crystal & space group & system & method & remark & calculated band gap [eV] \\
\hline
InNiF6 & R-3 & - & HSE06 & doubtful: the cells may be in different spin or electronic states, so their differences needn't come from the stated change & 1.95 \\
ZrTiPdIn (110) surface & P4mm & 8.5 Å film & HSEsol & - & 0.00 \\
TiV2C2 & R-3m & (11-20) surface, 10.3 Å film & HSE03 & - & 0.00 \\
SmSeO$_3$Cl & Pnma & - & HISS & - & 5.08 \\